First-principles data

Task: estimate the r2SCAN+rVV10 with HSE06 band edges result for a film of NaInS₂(101̄4) on WSe₂(0001).
Answer: valence offset (film less substrate) -0.874 eV and conduction offset (film less substrate) 0.515 eV

Task: estimate the r2SCAN+rVV10 with HSE06 band edges result for a film of AlN(101̄0) on RuGe(100).
Answer: valence offset (film less substrate) -2.51 eV and conduction offset (film less substrate) 2.58 eV

Task: estimate the r2SCAN+rVV10 with HSE06 band edges result for a film of CuGaSe₂(101) on rhombohedral Al₂O₃(011̄2).
Answer: valence offset (film less substrate) 3.20 eV and conduction offset (film less substrate) -3.63 eV

Task: estimate the r2SCAN+rVV10 with HSE06 band edges result for a film of Bi₂Se₃(0001) on Cu₂MgSiS₄(010).
Answer: valence offset (film less substrate) 0.185 eV and conduction offset (film less substrate) -2.70 eV

Task: estimate the r2SCAN+rVV10 with HSE06 band edges result for a film of Cs₂O(0001) on InGaO₃(0001).
Answer: valence offset (film less substrate) 3.51 eV and conduction offset (film less substrate) 2.48 eV

Q: What does r2SCAN+rVV10 with HSE06 band edges give for a film of SnNb₂O₆(100) on MoSe₂(0001)?
A: The valence offset (film less substrate) is -0.244 eV and the conduction offset (film less substrate) is 0.835 eV.

Task: estimate the r2SCAN+rVV10 with HSE06 band edges result for a film of HgCdO₂(111̄) on GaAs(110).
Answer: valence offset (film less substrate) -1.40 eV and conduction offset (film less substrate) -0.859 eV

Task: estimate the r2SCAN+rVV10 with HSE06 band edges result for a film of Ca₂SiO₄(010) on CaNb₂O₆(100).
Answer: valence offset (film less substrate) -0.459 eV and conduction offset (film less substrate) 0.186 eV